{"formula": "hafnon (HfSiO₄)", "case": "oxygen-site vacancy neighboring phosphorus on the silicon site, charge +1, atom: O with 1 P at 1.60 Å and 2 Hf at 2.27 Å, 1.6 Å from the defect", "xc": "r2SCAN", "O Bader charge q (ground state) [e]": -1.47, "shift in the QTAIM atomic charge of O from its value in the defect-free crystal [e]": 0.01}
{"formula": "clean TiN(100) slab", "case": "O atom (in CH3O; bonded to C, and to Ti of the surface) of the adsorbed product of the step MeOH → OMe* + H* (MeOH dissociates at a bond to H), 0.86 nm⁻² coverage", "xc": "r2SCAN on r2SCAN+rVV10 geometries", "remark": "the program warned about the relaxation's electronic state; the product may have lower forms", "ground-state QTAIM charge of O [e]": -1.15, "final-state Bader charge of O, including the core-hole charge [e]": -0.71, "core-hole-induced increase in the adsorbate's Bader electron count (overestimates CT)": 0.41}
{"formula": "rutile GeO2", "sg": "P42/mnm", "case": "vacancy of O next to interstitial H, charge +1", "xc": "r2SCAN", "remark": "the H fills the vacancy", "Q_O (Bader, single atom at r = 3.2 Å from the defect centre) [e]": -1.29, "Q_O (Bader, single atom at r = 4.0 Å from the defect centre) [e]": -1.31}
{"formula": "bare GaN(10-10)", "case": "O atom (in O4Ru; bonded to Ru, and to Ga of the surface) of reacted RuO4 (split into O3Ru (on Ga and N) and O (on Ga)), coverage 1.01 per nm²", "xc": "r2SCAN on r2SCAN+rVV10 geometries", "remark": "other products may be lower; less sure, as electrons probably drifted into a level that the hole pulls down", "final-state Bader charge of O, including the core-hole charge [e]": -0.64, "core-hole-induced increase in the adsorbate's Bader electron count (overestimates CT)": 0.56}
{"formula": "MoP", "sg": "P-6m2", "case": "interstitial O, most stable site, O next to 3 Mo and 6 P", "xc": "r2SCAN", "QTAIM atomic charge q(O) [e]": -1.13, "O Bader volume [Å3]": 8.2}
{"formula": "ZnO(101̄0) (wurtzite), fluorinated, 11.9 F per square nanometre", "case": "O atom (bonded to H and C; donating an H bond to F) of intact adsorbed HCOOH, 0.75 nm⁻² coverage", "xc": "r2SCAN on r2SCAN+rVV10 geometries", "remark": "the surface is metastable, as it has a lower form; at best metastable, as a reacted form is lower", "ground-state QTAIM charge of O [e]": -1.24, "final-state Bader charge of O, including the core-hole charge [e]": -0.72, "core-hole-induced increase in the adsorbate's Bader electron count (overestimates CT)": 0.16}
{"formula": "hydroxylated hexagonal La2O3(0001), with 10.0 OH per nm²", "case": "surface O atom (bonded to 3 La, and to Mo of the adsorbate; 0.3 Å below the adsorbate-free surface's top heavy atom) beside intact adsorbed MoF6, coverage 0.83 per nm²", "xc": "r2SCAN on r2SCAN+rVV10 geometries", "remark": "one of several forms of this termination; the surface is metastable, as it has a lower form; a bond of the surface opens", "ground-state QTAIM charge of O [e]": -0.98}
{"formula": "monoclinic ZrO₂", "case": "tantalum on the zirconium site neighboring hafnium on the zirconium site, defect charge of +1", "xc": "r2SCAN", "Q_O (Bader, single atom at r = 1.2 Å from the defect centre) [e]": -1.27, "Q_O (Bader, single atom at r = 1.3 Å from the defect centre) [e]": -1.32, "Q_O (Bader, single atom at r = 2.5 Å from the defect centre) [e]": -1.25, "O Bader charge averaged over 2 atoms located 2.7 Å from the center of the defect [e]": -1.35, "Q_O (Bader, single atom at r = 2.9 Å from the defect centre) [e]": -1.36, "Q_O (Bader, single atom at r = 3.0 Å from the defect centre) [e]": -1.26}
{"formula": "monoclinic HfO₂", "case": "zirconium on the hafnium site neighboring magnesium on the hafnium site, defect charge of 0", "xc": "r2SCAN", "Q_O (Bader, single atom at r = 1.2 Å from the defect centre) [e]": -1.32, "Q_O (Bader, single atom at r = 1.5 Å from the defect centre) [e]": -0.77, "Q_O (Bader, single atom at r = 2.1 Å from the defect centre) [e]": -0.74, "Q_O (Bader, single atom at r = 2.4 Å from the defect centre) [e]": -1.30, "Q_O (Bader, single atom at r = 2.6 Å from the defect centre) [e]": -1.37, "Q_O (Bader, single atom at r = 2.8 Å from the defect centre) [e]": -1.34}
{"formula": "HfZrO₄", "sg": "Pc, #7", "case": "scandium on the hafnium site neighboring scandium on the hafnium site, polar orthorhombic phase, Hf and Zr in alternate (001) planes, charge 0, atom: O with 1 O at 1.49 Å, 2 Sc at 2.19 to 2.26 Å and 1 Zr at 2.36 Å, 2.2 Å from the defect", "xc": "r2SCAN", "O Bader charge q (ground state) [e]": -0.75, "shift in the QTAIM atomic charge of O from its value in the defect-free crystal [e]": 0.57}
{"formula": "p(2×2)-O/Ir(111) (0.25 ML, fcc hollow)", "case": "O atom (bonded to C, and to Ir of the surface) of intact adsorbed Co(CO)3(NO), 0.98 nm⁻² coverage", "xc": "r2SCAN on r2SCAN+rVV10 geometries", "remark": "partly dissociated, with a bond stretched by over 18%; at best metastable, as a reacted form is lower", "ground-state QTAIM charge of O [e]": -1.09, "final-state Bader charge of O, including the core-hole charge [e]": -0.73, "core-hole-induced increase in the adsorbate's Bader electron count (overestimates CT)": 0.86}
{"formula": "α-cristobalite SiO2(101) with 4.9 single silanols per nm²", "case": "O atom (in C9H24N3O3Zr; bonded to H and O) of the adsorbed product of the step O-Zr(NEtMe)3* + O3 → O-Zr(NEtMe)2(NMeCHMe-OOOH)* (earlier: Zr(NEtMe)4 binds at O-H and loses NEtMe as HNEtMe), coverage 0.61 per nm²", "xc": "r2SCAN on r2SCAN+rVV10 geometries", "remark": "the product may have lower forms; less sure, as electrons probably drifted into a level that the hole pulls down", "final-state Bader charge of O, including the core-hole charge [e]": -0.45, "core-hole-induced increase in the adsorbate's Bader electron count (overestimates CT)": 0.09}
{"formula": "clean Cu₂O(111) slab", "case": "surface O atom (bonded to 3 Cu, and to Ga of the adsorbate; 0.4 Å below the adsorbate-free surface's top heavy atom) beside reacted GaEt3 (split into C4H10Ga (on O) and C2H5CuO (with CuO from the slab, with no bond to the surface)), 0.81 nm⁻² coverage", "xc": "r2SCAN on r2SCAN+rVV10 geometries", "remark": "another termination may be more stable; the surface is metastable, as it has a lower form; includes a rearrangement of the slab; other products may be lower", "ground-state QTAIM charge of O [e]": -1.15, "final-state Bader charge of O, including the core-hole charge [e]": -0.76}
{"formula": "rutile TiO₂", "sg": "P4₂/mnm, #136", "case": "oxygen-site vacancy neighboring gallium on the titanium site, defect charge of +1", "xc": "r2SCAN", "O Bader charge averaged over 2 atoms located 3.7 Å from the center of the defect [e]": -1.19, "Q_Ti (Bader, single atom at r = 3.7 Å from the defect centre) [e]": 2.36, "Q_O (Bader, single atom at r = 3.8 Å from the defect centre) [e]": -1.17, "Q_O (Bader, single atom at r = 4.3 Å from the defect centre) [e]": -1.12, "Q_Ti (Bader, single atom at r = 4.6 Å from the defect centre) [e]": 2.36, "Q_O (Bader, single atom at r = 4.9 Å from the defect centre) [e]": -1.15}
{"formula": "corundum (Al₂O₃)", "case": "oxygen-site vacancy neighboring lanthanum on the aluminum site, defect charge of +2", "xc": "r2SCAN", "Q_O (Bader, single atom at r = 2.8 Å from the defect centre) [e]": -1.67, "Q_Al (Bader, single atom at r = 2.8 Å from the defect centre) [e]": 2.48, "Q_O (Bader, single atom at r = 3.1 Å from the defect centre) [e]": -1.56, "Q_O (Bader, single atom at r = 3.2 Å from the defect centre) [e]": -1.69, "Q_Al (Bader, single atom at r = 3.4 Å from the defect centre) [e]": 2.46, "Q_O (Bader, single atom at r = 3.4 Å from the defect centre) [e]": -1.66}
{"formula": "wurtzite BeO", "sg": "P63mc", "case": "vacancy of O next to interstitial H, charge +1, atom: O with 4 Be at 1.58 to 1.68 Å, 2.7 Å from the defect", "xc": "r2SCAN", "remark": "the H fills the vacancy", "O Bader charge q (ground state) [e]": -1.73, "shift in the QTAIM atomic charge of O from its value in the defect-free crystal [e]": -0.01}
{"formula": "non-crystalline InGaZnO₄ carrying 6.9 OH per nm² of surface", "case": "surface O atom (bonded to Zn and Ga, and to Ga of the adsorbate; 0.5 Å below the adsorbate-free surface's top heavy atom) beside intact adsorbed Ga(NMe2)3, 0.86 nm⁻² coverage", "xc": "r2SCAN on r2SCAN+rVV10 geometries", "remark": "one small patch, and a learned potential made the glass; the surface is metastable, as it has a lower form; a bond of the surface opens", "ground-state QTAIM charge of O [e]": -1.28, "final-state Bader charge of O, including the core-hole charge [e]": -0.78}
{"formula": "β-Si3N4(0001) with 6.0 OH and 6.0 NH per nm²", "case": "surface O atom (bonded to H and Si, and to Al of the adsorbate; donating an H bond to N; 0.1 Å below the adsorbate-free surface's top heavy atom) beside intact adsorbed AlEt3, coverage 0.67 per nm²", "xc": "r2SCAN on r2SCAN+rVV10 geometries", "remark": "the surface is metastable, as it has a lower form", "ground-state QTAIM charge of O [e]": -1.56, "final-state Bader charge of O, including the core-hole charge [e]": -0.94}
{"formula": "clean Cu(111)", "case": "O atom (bonded to C and Si; one of 3 alike) of intact adsorbed (3-aminopropyl)triethoxysilane, 0.67 nm⁻² coverage", "xc": "r2SCAN on r2SCAN+rVV10 geometries", "remark": "the hole is probably overscreened in this small cell", "final-state Bader charge of O, including the core-hole charge [e]": -0.80, "core-hole-induced increase in the adsorbate's Bader electron count (overestimates CT)": 0.28}
{"formula": "AlN(101̄0) with one NH₂ adsorbed at each top-layer Al site and one H at each top-layer N site", "case": "O atom (in C2H3O2, which has no bond to the surface; bonded to C; accepting 3 H bonds from N; one of 2 alike) of reacted acetic acid (split into C2H3O2 (with no bond to the surface) and H (on N)), 1.08 nm⁻² coverage", "xc": "r2SCAN on r2SCAN+rVV10 geometries", "remark": "other products may be lower", "ground-state QTAIM charge of O [e]": -1.29, "final-state Bader charge of O, including the core-hole charge [e]": -0.73, "core-hole-induced increase in the adsorbate's Bader electron count (overestimates CT)": 0.13, "initial-state O 1s CLS range over like atoms (max − min) [eV]": 0.14}
{"formula": "rhombohedral perovskite LaAlO₃", "case": "silicon on the aluminum site neighboring hafnium on the aluminum site, charge +2, atom: O with 1 Si at 1.78 Å, 1 Hf at 2.06 Å and 4 La at 2.60 to 2.97 Å, 1.8 Å from the defect", "xc": "r2SCAN", "O Bader charge q (ground state) [e]": -1.48, "shift in the QTAIM atomic charge of O from its value in the defect-free crystal [e]": 0.07}
{"formula": "amorphous SiO₂ layer between (110)-oriented molybdenum electrodes with an additional 1.8 oxygen atoms per square nanometre", "case": "O atom (bonded to 2 Mo at 1.97 to 2.08 Å and 1 La at 2.21 Å; bonded to the added La; 1.3 Å outside the electrode's outer plane) at La on Mo's site (1.6 Å into the amorphous SiO2 from the electrode's outer plane) in a stack", "xc": "r2SCAN", "remark": "one small model of the interface; the stack has a lower, rebuilt form; includes a wider rearrangement of the stack; atoms move off their sites", "ground-state QTAIM charge of O [e]": -1.20}
{"formula": "hydroxylated MgO(111) (13.1 bridging OH/nm²)", "case": "surface O atom (bonded to 3 Mg, and to W of the adsorbate; 0.4 Å above the adsorbate-free surface's top heavy atom) beside intact adsorbed WF6, 1.09 nm⁻² coverage", "xc": "r2SCAN on r2SCAN+rVV10 geometries", "remark": "at best metastable, as a reacted form is lower; a bond of the surface opens", "ground-state QTAIM charge of O [e]": -1.23, "final-state Bader charge of O, including the core-hole charge [e]": -0.77}
{"formula": "Mo(110) with half a monolayer of O adsorbed at three-fold hollows in a (2×1) pattern", "case": "surface O atom (bonded to 3 Mo, and to W of the adsorbate; 0.2 Å above the adsorbate-free surface's top heavy atom) beside intact adsorbed WCl5, 0.89 nm⁻² coverage", "xc": "r2SCAN on r2SCAN+rVV10 geometries", "remark": "partly dissociated, with a bond stretched by over 18%; at best metastable, as a reacted form is lower; may include a change of magnetic state", "final-state Bader charge of O, including the core-hole charge [e]": -0.80}